First-principles data

crystal & symmetry & system & method & remark & result \\
\hline
organosilicate glass (SiCOH) with CH3/Si = 1/3 (Si$_{30}$C$_{10}$O$_{55}$H$_{30}$ model) & - & reaction Si-CH3 + H2O → Si-OH + CH4 of one molecule with one Si-CH3 bond, scission of one 1.83 Å bond chosen for its low-lying transition state, with 3 O and 1 C around the attacked silicon and 3 H and 1 Si around the leaving carbon, whose other bonds lie 109°, 111° and 113° from it & rev-vdW-DF2 on r²SCAN+rVV10 geometries & not checked against measurements; the glass is a bond-switching model & relative energy ΔE of the reactant complex (free gas + empty glass = 0) -0.28 eV \\
diamond cubic Si & Fd-3m & Pt on Si's site next to interstitial F, charge 0, spin 1/2, about Cs symmetry, nucleus: Si with 4 Si at 2.33 to 2.36 Å, 3.86 Å from the atom with the most spin, mean of 2 alike & HSE06 & sensitive to the k-mesh & Voronoi spin population of the atom 0.023 electrons; s-orbital spin population in the atom's PAW sphere 0.003 electrons; N$_{p}$↑ − N$_{p}$↓ in the atom's PAW sphere 0.009 electrons; N$_{d}$↑ − N$_{d}$↓ in the atom's PAW sphere 0.001 electrons \\
NH$_{2}$- and NH-covered beta-phase Si$_{3}$N$_{4}$(0001) (6.0 and 6.0 per nm², respectively) & - & O atom (in C4H8O; bonded to C, and to Si of the surface) of reacted butanal (turned into C4H10NO (with NH2 from the slab, on Si)), adsorbed at an areal density of 0.67/nm² & PBEsol ΔSCF on r²SCAN+rVV10 geometries & its lab check passed, but had no case like this; other products may be lower & BE(O 1s) relative to E$_{vac}$ of the surface prior to adsorption (single-line experimental calibration) 535.89 eV \\
*CH$_{3}$C(CH$_{2}$)(CH$_{3}$)NH$_{2}$ → *CH$_{3}$C(CH)(CH$_{3}$)NH$_{2}$ + *H over Rh(111) & - & - & optB88-vdW//rev-vdW-DF2 & not checked against measurements & ΔE$_{r}$ (each adsorbed species calculated separately) -0.15 eV \\
amorphous Ga-Zn mixed oxide with a molar Ga-to-Zn ratio of 1:5 & - & Zn atom (bonded to 4 O; 3.84 Å from the defect) (the lower in coupling of 2 such) at an O vacancy holding two H (charge +2; as one H on metal and a hydroxyl; the missing O was bonded to 4 Zn; nearest metals Zn at 2.1 Å, Zn at 2.2 Å, Zn at 2.3 Å, Zn at 2.8 Å and Zn at 3.7 Å) & r2SCAN & such values missed their lab check; a learned potential made the glass & ⁶⁷Zn C_Q -26.1 MHz; η (EFG) 0.69 \\
a-In–Ga–Zn–O with cation ratio In:Ga:Zn = 1:2:1 & - & O atom (bonded to 2 In, 1 Ga and 1 Zn; to 1 In, 1 Ga and 1 Zn without the defect; 2.58 Å from the defect) at an O vacancy holding two H (charge +2; as one H on metal and a hydroxyl; the missing O was bonded to 2 In, 1 Ga and 1 Zn; nearest metals Zn at 2.0 Å, Ga at 2.1 Å, In at 2.5 Å, In at 2.9 Å and Ga at 3.2 Å) & r2SCAN & not checked against measurements; a learned potential made the glass; without the cell's charged background, about 0.2 eV higher per unit of positive charge; with the core hole its sign may differ & initial-state O 1s binding energy relative to the average for oxygen in the defect-free film 0.24 eV; defect-induced initial-state shift in the O 1s binding energy of the same atom 0.73 eV \\
gas-phase dissociation HfCl4(PMe3)⁻ → HfCl4⁻ + PMe3 & - & - & ωB97M-V//ωB97X-D3(BJ) & not checked against measurements & ΔE$_{diss}$(0 K) 0.75 eV \\
a-In–Ga–Zn–O with cation ratio In:Ga:Zn = 10:1:1 & - & Zn atom (bonded to 4 O; 3.22 Å from the defect) at an O vacancy (charge 0; the missing O was bonded to 3 In; nearest metals In at 2.0 Å, In at 2.1 Å, In at 2.3 Å, In at 2.9 Å and Zn at 3.2 Å) & r2SCAN & such values missed their lab check; a learned potential made the glass; it may ionize in a larger cell; the sign means little, as η is near 1 & ⁶⁷Zn C_Q 16.3 MHz; η (EFG) 0.97 \\
hydroxylated monoclinic ZrO2(-111), with 4.5 bridging OH per nm² & - & reaction Mo(NMe2)4 → Mo(NMe2)3* + NMe2* (with further changes of bonds; Mo(NMe2)4 = tetrakis(dimethylamido)molybdenum), 1.33 nm² cell & optB88-vdW//r²SCAN+rVV10 & r2SCAN+rVV10 missed its lab check on barriers; a lower path may exist; includes a rearrangement of the surface; its electronic state is in doubt & energy barrier with respect to the adsorbed state 1.12 eV \\
aqueous Si–N bond hydrolysis in the silicon nitride model cluster Si(NH$_{2}$)$_{2}$(OH)-NHSiH$_{3}$ with assistance from H$_{2}$PO$_{4}$⁻ & - & with 3 extra explicit water molecules and 1 M etchant, via an associative route & ωB97M-V/SMD//B3LYP-D4 & this method missed its lab check; probably overstates the barrier, as another protonated group would leave first; ωB97M-V's Si-N barriers are far below those from measured etch rates & activation free energy at 25 °C (largest rise from the reactants or any earlier minimum) 49.5 kJ/mol; log10(k$_{Eyring}$/s⁻¹) per bond at 25 °C with 1 mol/L etchant 4.1 \\
4H-SiC & - & point defect Mg$_{\mathrm{Si}}$, 4H polytype, charge -2, C3v symmetry, local vibrational mode: the 2nd highest of 4, mostly of atoms other than the defect's Mg, 2-fold degenerate, in a phonon gap & RPBE at r²SCAN's lattice & its lab check passed, but had no case like this & ν$_{harm}$ 698 cm^-1 \\
NiAl & Pm$\bar{3}$m, cubic & point defect In$_{\mathrm{Al}}$, chemical potentials bounded by the elemental phases or spontaneous vacancy formation, competing compounds not considered & optB86b-vdW on r²SCAN geometries & not checked against measurements & defect formation energy of dissolved In, Ni-rich chemical potentials, bulk In reference 0.25 eV; defect formation energy of dissolved In, Al-rich chemical potentials, bulk In reference 1.31 eV \\